Computed values

Task: estimate the DFT-HSE06 result for an Ir substitutional on Pt in TiTaPtAl3 in No. 38 (site fraction 1/6).
Answer: D(E) averaged from about 0.4 eV below to about 0.4 eV above E_F 0.359 states/eV per atom

Task: estimate the rVV10 result for an ultrathin sheet of ZrTi3Te8 in No. 166 (2L).
Answer: cleavage energy 0.4 J/m^2

Task: estimate the HISS result for the (110) surface of CsAuSe3 in C2/c (11.0 Å film).
Answer: calculated direct gap E_g,dir 2.684 eV

Task: estimate the DFT-PBEsol result for Li4CaSb2 in No. 166.
Answer: E_form -0.8 eV/atom

Task: estimate the DFT-PBEsol result for a Ba substitutional on Cs (6-fold site) in Cs3IrF6 in No. 12 (site fraction 1/9).
Answer: total magnetization of the cell 1 Bohr magnetons and largest atomic spin magnetic moment 0.607 Bohr magnetons

Q: What does DFT-PBEsol give for Hf3ZrCo4 in No. 166?
A: The D(E) averaged from about 0.4 eV below to about 0.4 eV above E_F is 0.991 states/eV per atom, the near-E_F spin polarization is -5.17 % and the largest atomic spin magnetic moment is 0.637 Bohr magnetons.

Q: What does DFT-HSE06 give for W3OsS4 in No. 2?
A: The E_form is -0.2 eV/atom.

Task: estimate the DFT-HSE06 result for a CsLiCd3O4(010) slab in No. 8 (film 5.6 angstroms in thickness).
Answer: calculated electronic band gap 2.2 eV

Task: estimate the DFT (LDA) result for MnFe3Co in No. 44 (remark: doubtful).
Answer: calculated electronic band gap 0.0 eV

Q: What does DFT-r2SCAN give for a Mg3ZnIn2(110) slab in No. 123 (film 6.7 angstroms in thickness)?
A: The mean nearest-neighbour distance is 2.926 Å, the film thickness (nucleus to nucleus) is 4.894 Å and the minimum interatomic distance is 2.732 Å.

Q: What does optB88-vdW give for a neutral Al vacancy (site 1 of 5) in InAl5N4P2 in No. 8 (36-atom supercell, referenced to the pure elements) (remark: doubtful: it includes the strain energy of another functional's geometry)?
A: The formation energy E_f is 0.5 eV.

Task: estimate the DFT-HSE06 result for a Sn3Sb2As(001) slab in No. 139 (film 17.9 angstroms in thickness).
Answer: calculated electronic band gap 0.0 eV